Calculated properties

## monoclinic InGaZnO4 [P2/m], F in an interstitial position (F_i), cation-ordered phase, lowest-total-energy configuration at each defect charge
DD-r²SCAN results
remark: the same atoms are lower as another defect; the supercell may bias an open shell's anisotropy; not checked against measurements
lowest principal value of the elastic dipole tensor for q = +1, E_F = E_VBM (positive = expansive): 12.8 eV
intermediate principal component of the defect elastic dipole in charge state +1, Fermi energy at the valence-band maximum, positive for a defect that expands the host: 15.9 eV
elastic dipole tensor, max. principal value (q = +1, E_F at VBM, > 0 for expansion): 19.1 eV

## alpha-Al2O3 [R-3c], interstitial F
r²SCAN with HSE06 band edges results
remark: a lower state may be missing; an unsure finite-size correction; the carriers may be the host's own; a charge may not be stable; the host's gap may be too narrow; the carriers probably lie mostly on the host's atoms
ε(3+/2+) − E_v: 0.56 eV
E_c − ε(3+/2+): 7.55 eV

## H-terminated Si(001)-(2×1), reaction GaCl3(g) + H* → GaCl2* + HCl(g) (exchange with a surface group; the two bonds swap partners) at a surface Si atom, cell cross-section 2.36 nm² parallel to the surface
r²SCAN+rVV10 results
remark: not checked against measurements
activation energy with respect to the adsorbed reactant: 1.19 eV
energy of the transition state above the separated reactants: 0.53 eV
ΔE‡_rev (adsorbed products): 0.72 eV
overall energy barrier including desorption (largest rise from any state to a later one): 1.19 eV

## EI fragmentation MoBr(CO) + e⁻ → [CO]⁺ + MoBr + 2e⁻ (gas phase)
CCSD(T)//ωB97X-D3(BJ) results
remark: not checked against measurements
0 K thermochemical limit for the reaction: 15.38 eV

## MoSi2 thermal ALD with alternating Mo(PF3)6 and SiH3N(CH3)2 pulses, Mo(PF3)6 first, on Si-terminated tetragonal MoSi2(112), doses: 10 Pa for 2 s then 100 Pa for 10 s, with 5 s purges
a mean-field microkinetic model on rev-vdW-DF2 (worse than guessing on published processes) results
remark: this model missed its lab check; saturation is unsure, as dense layers rebuild the surface; no growth of MoSi2; that may be false, as this functional puts deposition too far uphill
net areal density of Mo atoms added per cycle at 200 °C: 0.00 atoms/nm²
net areal density of Si atoms added per cycle at 200 °C: 0.00 atoms/nm²
net areal density of Mo atoms added per cycle at 300 °C: 0.00 atoms/nm²
net areal density of Si atoms added per cycle at 300 °C: 0.00 atoms/nm²

## SiO2(101) (α-cristobalite, 4.9 single SiOH/nm²), full inhibitor layer of (dimethylamino)trimethylsilane (bound by SiMe3(NMe2) + H* → SiC3H9* + C2H7N), 1.63 nm² surface unit cell, packing density 2.5 molecules/nm²
r²SCAN+rVV10 results
largest opening diameter after removal of the most weakly bound molecule: 5.7 Å
fraction of the surface shadowed by the molecules' van der Waals spheres: 0.76
diameter of the widest gap between adsorbed molecules: 2.5 Å
mean vertical distance from the surface to the molecules' topmost atoms: 3.4 Å

## a-InGaZnO (In:Ga:Zn = 3:1:2), O atom (bonded to 4 In; 2.29 Å from the defect) at an O vacancy (charge +2; the missing O was bonded to 3 In and 1 Zn; nearest metals Zn at 1.9 Å, In at 2.3 Å, In at 2.4 Å, In at 2.6 Å and In at 3.4 Å)
r²SCAN results
remark: not checked against measurements; a learned potential made the glass; includes a lasting rearrangement of the glass; without the cell's charged background, about 0.2 eV higher per unit of positive charge; with the core hole its sign may differ
initial-state O 1s core-level shift (CLS) from the mean O binding energy in the defect-free film: 0.43 eV
initial-state oxygen 1s core-electron binding energy minus that of the same atom without the defect: 0.14 eV

## step TaHCl4* + H* → TaCl4* + H2* on Al3Ta(110) with Al termination
optB88-vdW//rev-vdW-DF2 results
remark: this method puts whole depositions too far uphill; the program warned about an electronic state
ΔE of reaction with adsorbates at infinite separation: -0.25 eV